DFT results

When Fe$_{3}$Si$_{4}$ [C2/m] is calculated with DFT-HSE06, the density of electronic states g(E) within roughly 0.2 eV on either side of the Fermi level is 0.273 states/eV per atom, the spin polarization P close to the Fermi level is -16.50 % and the largest local spin magnetic moment μ$_{spin}$ is 2.471 μ_B.
When half-Heusler YbPtSb is calculated with DFT-HSE06, the density of electronic states g(E) within roughly 0.2 eV on either side of the Fermi level is 0.729 states/eV per atom and the mean magnitude of the group velocity on the Fermi surface is 4.644 10⁵ m/s.
When a (010) slab of AgF$_{2}$ (about 11 Å thick, with bromine in place of the outermost fluorine) is calculated with optB88-vdW (remark: doubtful), the density of electronic states g(E) within roughly 0.2 eV on either side of the Fermi level is 0.565 states/eV per atom.
We ran r²SCAN+SOC on TiW$_{2}$ [I4/mmm] and found that its density of electronic states g(E) within roughly 0.2 eV on either side of the Fermi level is 0.895 states/eV per atom and its mean magnitude of the group velocity on the Fermi surface is 4.393 10⁵ m/s.
We ran OFR2 on a (110) slab of Zr$_{2}$NbIn (ca. 12 Å thick) and found that its density of electronic states g(E) within roughly 0.2 eV on either side of the Fermi level is 1.151 states/eV per atom.
We ran DFT-HSE06 on a (10$\bar{1}$0) slab of Zr$_{6}$CuAs$_{2}$ (about 13 Å thick, orientation given in the ordered crystal's axes, with hafnium in place of the outermost zirconium) and found that its density of electronic states g(E) within roughly 0.2 eV on either side of the Fermi level is 0.603 states/eV per atom.
We ran TM on a (100) slab of Pt$_{7}$Ag$_{5}$ [P2/m] (thickness t = 17.8 Å) and found that its density of electronic states g(E) within roughly 0.2 eV on either side of the Fermi level is 0.905 states/eV per atom.
We ran DFT-r2SCAN on a (110) slab of LiTl [Pm$\bar{3}$m] (thickness t = 12.1 Å) (remark: doubtful) and found that its density of electronic states g(E) within roughly 0.2 eV on either side of the Fermi level is 0.351 states/eV per atom.
When a (010) slab of LaYFe$_{2}$CGe$_{2}$ [Cm] (thickness t = 4.0 Å) is calculated with DFT-PBEsol, the density of electronic states g(E) within roughly 0.2 eV on either side of the Fermi level is 0.804 states/eV per atom.
When a (111) slab of L12 ScRh$_{3}$ (thickness t = 9.0 Å) is calculated with optB88-vdW, the density of electronic states g(E) within roughly 0.2 eV on either side of the Fermi level is 0.917 states/eV per atom.
When a (11$\bar{2}$0) slab of BaSrIrGa [R3m] (thickness t = 6.5 Å) is calculated with DFT-r2SCAN, the density of electronic states g(E) within roughly 0.2 eV on either side of the Fermi level is 0.765 states/eV per atom.
We ran DFT-PBEsol on a (100) slab of CaIr$_{2}$In$_{7}$ [I4/mmm] (thickness t = 4.6 Å) and found that its density of electronic states g(E) within roughly 0.2 eV on either side of the Fermi level is 0.729 states/eV per atom.
We ran DFT-PBEsol on a (11$\bar{2}$0) slab of HfAuZn$_{4}$ [P6/mmm] (thickness t = 6.4 Å) and found that its density of electronic states g(E) within roughly 0.2 eV on either side of the Fermi level is 0.460 states/eV per atom.
When RuPt [P$\bar{6}$m2] is calculated with DFT-r2SCAN, the density of electronic states g(E) within roughly 0.2 eV on either side of the Fermi level is 1.327 states/eV per atom and the mean magnitude of the group velocity on the Fermi surface is 3.700 10⁵ m/s.
When a (110) slab of RhAuCu$_{2}$ [P4/mmm] (thickness t = 7.8 Å) is calculated with DFT-r2SCAN, the density of electronic states g(E) within roughly 0.2 eV on either side of the Fermi level is 1.151 states/eV per atom.
When SrRhCoSi$_{2}$ [I$\bar{4}$m2] is calculated with v2-sregTM, the density of electronic states g(E) within roughly 0.2 eV on either side of the Fermi level is 0.344 states/eV per atom.